## Na3AlCr2Se6 (C2/m)
r2SCAN results
hole effective mass along b: 0.85 m_e
a-axis hole effective mass: 0.86 m_e
hole effective mass perpendicular to the ab plane: 8.3 m_e